{"formula": "Y13Cd2", "sg": "P-1, No. 2", "xc": "r²SCAN+rVV10", "mean atomic volume [Å3/atom]": 31.0}
{"formula": "Ca8Pt7VF48", "sg": "R-3, No. 148", "xc": "r²SCAN0", "mean atomic volume [Å3/atom]": 14.9}